Simulation summary

When a Ga atom (bonded to 4 O; 2.58 Å from the defect) at an O vacancy (charge +2; the missing O was bonded to 1 In and 2 Ga; nearest metals In at 2.5 Å, Ga at 2.6 Å, Ga at 2.8 Å, Zn at 3.3 Å and Zn at 3.3 Å) in low-density a-InGaZnO4 (ρ = 4.75 g/cm³) is calculated with HSE06 on r²SCAN geometries (remark: such values missed their lab check; a learned potential made the glass), the C_Q(⁷¹Ga) is 27.9 MHz.